Simulation summary

clean (10-10) face of beta-Si3N4, etch step SF4(g) → F (on 1 Si) + SF3 (on 2 N), with the surface's N-Si and N-Si parted (SF4 breaking its S-F bond), computational cell spanning 1.32 nm² in the surface plane; r²SCAN+rVV10 (remark: not checked against measurements); ΔE (separated reactants → product) -4.47 eV
amorphous multicomponent oxide with In, Ga and Zn cations in a mole ratio of 1:3:2, H atom (neighbours Zn at 1.66 Å (which has 3 O), Ga at 1.69 Å (3 O); nearest O at 2.58 and 2.79 Å) at an O vacancy holding one H (charge 0; as H on metal; the missing O was bonded to 2 Ga and 1 Zn; nearest metals Ga at 1.7 Å, Ga at 1.8 Å, Zn at 2.0 Å, Ga at 3.5 Å and Zn at 3.6 Å); r2SCAN meta-GGA (remark: not checked against measurements; a learned potential made the glass; this form is never the stable one in HSE06); isotropic ¹H HFCC 205 MHz; principal value of A(¹H) with the smallest magnitude 202 MHz; intermediate-magnitude principal value of the ¹H hyperfine tensor 204 MHz; ¹H hyperfine coupling tensor principal component (largest in magnitude) 210 MHz
atomic Cl adsorbed on bare Ru(0001), coverage 0.99 per nm²; r²SCAN+rVV10 (remark: this method missed its lab check); E_slab+ads − E_slab − E_ads,free -4.17 eV; adsorption energy with respect to 1/2 Cl2(g) -2.86 eV
orthorhombic antipolar HfO2 (space group No. 61, Pbca) containing barium on 3.12% of its cation sites and charge-balancing oxygen vacancies on 1.56% of its O sites, polar-phase (001) in-plane lattice, ε_∥ = -1%, this phase in its lowest-energy epitaxial orientation, single quasirandom Hf31BaO63 supercell; HSE06 on r²SCAN+rVV10 geometries (remark: not checked against measurements); highest occupied electronic level measured from that of the polar Pca2_1 film, with energies lined up at the anions -0.11 eV; ΔE_CBM vs polar Pca21 film (anion alignment) 0.08 eV
SiOₓ glass (x = 1.75, simulated as Si40O70), reaction Si-O + H2O → Si-OH + H-O of one molecule with one Si-O bond, transition structure for scission of a representative 1.62 Å bond in a 125° Si–O–Si bridge, target Si bound to 4 O, departing O to 2 Si; r²SCAN+rVV10 (remark: the glass is a bond-switching model; the highest of 2 saddles); q_Bader(attacked Si) 3.27 e; partial charge (Bader) on the leaving O -1.54 e; Bader charge of the oxygen from the molecule -1.38 e; Bader charge of the transferred hydrogen 0.65 e
clean Ge(001)-2×1, neutral P atom on Ge's site, 1.28 nm² cell; rev-vdW-DF2//r²SCAN+rVV10 (remark: r2SCAN+rVV10 missed its lab check); E_seg(9→6), negative = favourable -0.13 eV
O vacancy holding one H in amorphous In-Ga oxide (In:Ga = 1:1), averaged over sites; HISS + transition-state theory with r²SCAN prefactors (remark: a learned potential made the glass; not checked against measurements; in r2SCAN it would probably ionise first at some sites); log₁₀ Γ (Γ in s⁻¹), minimum-barrier H hop between metal sites, charge +1, T = 100 °C -9.6; log₁₀ Γ (Γ in s⁻¹), minimum-barrier H hop between metal sites, charge +1, T = 250 °C -3.0; log₁₀ Γ (Γ in s⁻¹), minimum-barrier H hop between metal sites, charge +1, T = 400 °C 0.0
thermal ALD of molybdenum on Mo(321) with Cp2MoH2 as the precursor, O3 as the first reactant gas and H2 as the second, doses: 10 Pa for 2 s then 100 Pa for 10 s then 100 Pa for 10 s, with 5 s purges; a mean-field microkinetic model on optB88-vdW//rev-vdW-DF2 (worse than guessing on published processes) (remark: this model missed its lab check; every site acts as a step edge in the model; the precursor already loosens a ligand as it lands; the model has no sink for the precursor's carbon, so any that stays limits growth; saturation is unsure, as dense layers rebuild the surface; self-limited growth, with solid MoO2 favoured); net areal density of Mo atoms added per cycle at 100 °C 0.44 atoms/nm²; net areal density of Mo atoms added per cycle at 200 °C 2.0 atoms/nm²
one Pd atom on suspended graphene with a H-saturated double vacancy, each of its 4 edge atoms bearing one H; HSE06+rVV10 on r²SCAN+rVV10 geometries (remark: not checked against measurements); through-sheet diffusion barrier from where the atom lands 1.46 eV
amorphous SiO2 with 4.1 OH per 100 Å² of surface, reaction C5H15N2OSi* + H* → C5H16N2OSi at a full inhibitor layer of tris(dimethylamino)(methyl)silane (bound by SiMe(NMe2)3 + H* → SiC5H15N2* + C2H7N; 1.4 per nm²), cell footprint 1.45 nm²; transition-state theory on r²SCAN+rVV10 (remark: this method missed its lab check on layers' densities and losses; no saddle was found; one patch of a glass that a learned potential made; the slab has a lower form; with estimated vibrations); log₁₀ of the net reaction rate per surface site (s⁻¹) at 150 °C, side reactions ignored -39.4; log₁₀ of the net reaction rate per surface site (s⁻¹) at 250 °C, side reactions ignored -28.1; log₁₀ of the net reaction rate per surface site (s⁻¹) at 350 °C, side reactions ignored -20.4; log₁₀ of the net reaction rate per surface site (s⁻¹) at 450 °C, side reactions ignored -14.8
As_Si at the CoSi2(111)/β-Si3N4(0001) coincidence interface (Si-terminated CoSi2), 0.49 nm² of interface per solute atom, surface cell ratio 4:1, relative rotation 0°, residual Si3N4 strain -1.2% / -1.2%; DFT (PBEsol) (remark: the same calculation in r2SCAN missed its lab check; an idealized interface, with no sites tried inside the Si3N4; the fracture surfaces are metastable); solute-induced change in the work of separation per solute atom in the Rice-Wang model, solute on the CoSi2 side after fracture (negative = embrittling) -1.26 eV
Ir(CH2CHCH)* → Ir* + CH2CHCH* on the Ir(111) surface; r²SCAN+rVV10//rev-vdW-DF2 (remark: the same calculation in rev-vdW-DF2 missed its lab check; the saddle has no imaginary mode on a rigid slab); activation energy from the adsorbed reactant 0.88 eV
F⁻ + Ti channel in DEA to gaseous TiF; r²SCAN-D4//ωB97X-D3(BJ) (remark: not checked against measurements; a ground state's spin is unsure); reaction threshold energy from thermochemistry at 0 K 3.28 eV
Sc-doped wurtzite GaN with Sc on 8.33% of cation sites, (0001) film, -3% epitaxial strain, one Ga44Sc4N48 SQS supercell, single-domain state; r²SCAN+rVV10 (remark: not checked against measurements); stiffness tensor element c11 382 GPa; stiffness tensor element c12 178 GPa; stiffness tensor element c13 123 GPa; stiffness tensor element c33 424 GPa; stiffness tensor element c44 80 GPa
a-InGaZnO4 at a low density of 4.75 g/cm³, O atom (bonded to 2 In, 1 Ga and 1 Zn; 2.95 Å from the defect) at an O vacancy holding one H (charge +1; as H on metal; the missing O was bonded to 2 In and 1 Ga; nearest metals Ga at 1.8 Å, In at 2.3 Å, In at 2.4 Å, Ga at 3.3 Å and Zn at 3.4 Å); LAK on r²SCAN geometries (remark: such values missed their lab check; a learned potential made the glass; the sign means little, as η is near 1); electric quadrupole coupling constant C_Q of the O-17 nucleus 2.34 MHz
disordered RuO2 layer on Ru(0001), with 3.8 OH per nm² (a model of ruthenium's native oxide), reaction pyridine → C5H5N* (in which its C bonds to the surface's O), 1.57 nm² cell, gas at 10 Pa; transition-state theory on rev-vdW-DF2//r²SCAN+rVV10 (remark: this method missed its lab check on sticking probabilities; a higher saddle may lie on the way; includes a rearrangement of the surface; its electronic state is in doubt; one patch of a glass that a learned potential made; the product can fall back, so it assumes a further step that takes 1 s; with estimated vibrations); log₁₀ of the net reaction rate per surface site (s⁻¹) at 150 °C, side reactions ignored -15.5; log₁₀ of the net reaction rate per surface site (s⁻¹) at 250 °C, side reactions ignored -13.8; log₁₀ of the net reaction rate per surface site (s⁻¹) at 350 °C, side reactions ignored -13.8; log₁₀ of the net reaction rate per surface site (s⁻¹) at 450 °C, side reactions ignored -13.8
S-substitutional Hf in freestanding ML 2H-MoS2; r²SCAN+rVV10 (remark: such values missed their lab check); charge-state transition level (+1/0) referenced to the VBM 0.20 eV; charge-state transition level (+1/0) under the CBM 1.57 eV; absolute (+1/0) transition level (vacuum level = 0) -5.96 eV
gas-phase dissociative electron attachment e⁻ + GeCl(NMe2)2 → Ge(NMe2)2⁻ + Cl; r²SCAN-D4//ωB97X-D3(BJ) (remark: not checked against measurements); reaction threshold energy from thermochemistry at 0 K 2.25 eV
rutile TiO2 (space group P42/mnm), Mg on Ti's site; HSE06 hybrid DFT (remark: the host's gap is unsure); charge-state transition level (0/-2) referenced to the VBM 0.46 eV; charge-state transition level (0/-2) under the CBM 2.95 eV
the reaction Rh(C2H4)(CO)2* → Rh(CO)2* + C2H4* on Rh(111); optB88-vdW//rev-vdW-DF2 (remark: this method puts whole depositions too far uphill); reaction energy for separately adsorbed reactants and products 0.22 eV
an extra H atom in amorphous WSi2, mean over cells, without zero-point energy; r2SCAN meta-GGA (remark: not checked against measurements; a cell of the glass isn't fully settled; the chain of hops may not join up in DFT; for H in metallic glasses such barriers are mostly above the measured ones; a learned potential made the glass); E_a for permeation from H2(g) per atom 1.09 eV; energy barrier to diffusion E_diff 1.05 eV
gaseous TiF(OH), name: fluoro(hydroxo)titanium; ωB97M-V without VV10//ωB97X-D3(BJ) (remark: not checked against measurements); α_iso (static, electronic) 8.52 Å3
Al–O bond cleavage by NH3 in the aluminum silicate cluster model Al(OH)2(H2O)-OSi(OH)3 in aqueous solution, microsolvated by 3 extra waters, 1 mol/L etchant, metal binds the entering ligand first; ωB97M-V/C-PCM//B3LYP-D4 (remark: this method missed its lab check; the change with temperature is unreliable; the metal has fewer neighbors than in many solids, so may react far more easily than its film; the metal may hold too few waters; ωB97M-V's barriers on metals are below measured ones; forms with a further bridge, which can be much lower, were left out); per-bond log10 TST rate (rate in s⁻¹) for 1 M etchant at T = 80 °C 4.9
monoclinic HfO2, oxygen-site sulfur, O sublattice position coordinated by 3 Hf atoms, mean separation 2.08 Å, total spin magnetization 1 μB (charge state +1), 0 μB (charge state 0); DD-r²SCAN (remark: it has rearranged away from the named sites; one charge is never the lowest (negative U)); charge-state transition level (+1/0) referenced to the VBM 1.95 eV; charge-state transition level (+1/0) under the CBM 4.63 eV